First-principles data

compound  space group  method  volume [Å³/atom]
Cu3Al  #223  r²SCAN  12.2